Simulation summary

Crystal; Case; Theory; r_min(Cs–Mo) [Å]; Energy required to deform the sheet [eV]
Cs adatom on freestanding 1H-MoS₂ (monolayer) with one Mo atom substituted by Nb; at the saddle point for penetration through the sheet; r2SCAN+rVV10; 2.80; 9.71